Simulation summary

formula  functional  remark  result
Si0.116B0.663N0.221:H glass (14 at.% H, 2.378 g/cc)  r2SCAN+rVV10  a learned potential made the glass  elastic modulus 244.285 GPa; mean coordination number ⟨r⟩ 4.626; average bond length 1.739 Å; formation energy -0.224 eV atom⁻¹; pressure (−Tr(σ)/3) 3.370 GPa
tantalum titanium silicon oxide glass (Ti/(Ta+Ti+Si) = 0.17, Si/(Ta+Ti+Si) = 0.05)  r2SCAN+rVV10  a learned potential made the glass  ρ 6.76 g/cm3
As–Te–Se glass (39 at.% As, 13 at.% Te and 48 at.% Se)  r2SCAN+rVV10  a learned potential made the glass; this method failed its lab check; its conductivities tend to be low  Allen-Feldman thermal conductivity at 100 K 0.129 W m⁻¹ K⁻¹; Allen-Feldman thermal conductivity at 150 K 0.136 W m⁻¹ K⁻¹; Allen-Feldman thermal conductivity at 200 K 0.139 W m⁻¹ K⁻¹; Allen-Feldman thermal conductivity at 250 K 0.141 W m⁻¹ K⁻¹; Allen-Feldman thermal conductivity at 400 K 0.143 W m⁻¹ K⁻¹; Allen-Feldman thermal conductivity at 500 K 0.143 W m⁻¹ K⁻¹
Si-Al-B-O-N glass (cation ratio Si:Al:B = 81:10:9, N/(N+O) = 0.75)  r2SCAN+rVV10  a learned potential made the glass  harmonic heat capacity at 500 K 0.980 kJ/(kg K); harmonic heat capacity at 600 K 1.05 kJ/(kg K)